DFT (PBEsol) gives the (111) surface of L12 MnZn3 (space group Pm-3m) (4.4 Å film) (remark: not the ground state) a DOS near E_F (about ±0.2 eV) of 0.557 states/eV per atom and a maximum spin magnetic moment on a single atom of 3.400 μB.

DFT (LDA) predicts that an isolated sheet of VS2 (space group R-3m) (1 layer) has a DOS near E_F (about ±0.2 eV) of 0.792 states/eV per atom.

DFT (PBE) gives ordered W0.5Mo0.5N(11-20) surface (space group P-6m2) (7.1 Å film) a DOS near E_F (about ±0.2 eV) of 0.606 states/eV per atom.

r2SCAN+rVV10 gives a sheet of TaSnS3Se (space group Pm) (2 layers) a DOS near E_F (about ±0.2 eV) of 0.386 states/eV per atom.

DFT (PBE) predicts that L12 Au3Pd(111) surface (7.0 Å film) (remark: doubtful) has a DOS near E_F (about ±0.2 eV) of 0.257 states/eV per atom.

DFT (PBEsol) predicts that the (100) surface of rutile-type PdF2 (space group P42/mnm) (7.2 Å film) has a DOS near E_F (about ±0.2 eV) of 0.791 states/eV per atom.

DFT (LDA) gives an isolated sheet of ordered FeS0.5Se0.5 (space group P21/m) (3 layers) (remark: doubtful) a DOS near E_F (about ±0.2 eV) of 0.609 states/eV per atom.

DFT (PBEsol) gives Sn3Hg(0001) surface (space group P63/mmc) (8.2 Å film) (remark: doubtful) a DOS near E_F (about ±0.2 eV) of 0.552 states/eV per atom.

DFT (r2SCAN) predicts that GaCu2Sr(11-20) surface (space group R-3m) (4.2 Å film) has a DOS near E_F (about ±0.2 eV) of 0.826 states/eV per atom.

DFT (LDA) predicts that Sn8AuPd(010) surface (space group C222) (17.3 Å film) (remark: doubtful) has a DOS near E_F (about ±0.2 eV) of 0.446 states/eV per atom.

RPBE gives the (11-20) surface of AgRu (space group P-6m2) (4.0 Å film) a DOS near E_F (about ±0.2 eV) of 1.634 states/eV per atom.

DFT (PBEsol) predicts that NiFeB(010) surface (space group Ima2) (7.5 Å film) has a DOS near E_F (about ±0.2 eV) of 0.767 states/eV per atom, a spin polarisation near the Fermi level of -55.58 % and a maximum spin magnetic moment on a single atom of 2.491 μB.

DFT (PBEsol) predicts that fluorite-type Al2Pt(110) surface (space group Fm-3m) (6.3 Å film) (remark: doubtful: the k-mesh, or the interpolation on it, may be too coarse) has a DOS near E_F (about ±0.2 eV) of 0.532 states/eV per atom.

DFT (PBEsol) predicts that L10 NiCo(110) surface (space group P4/mmm) (5.1 Å film) has a DOS near E_F (about ±0.2 eV) of 1.591 states/eV per atom and a maximum spin magnetic moment on a single atom of 1.917 μB.

vdW-DF-C09 predicts that Fe2CoNi (space group P4/mmm) has a DOS near E_F (about ±0.2 eV) of 1.440 states/eV per atom, a mean Fermi speed of 2.314 10⁵ m/s, a spin polarisation near the Fermi level of 41.86 % and a maximum spin magnetic moment on a single atom of 1.960 μB.

DFT (PBEsol) predicts that TiHf2N3(001) surface (space group Immm) (18.7 Å film) has a DOS near E_F (about ±0.2 eV) of 0.491 states/eV per atom.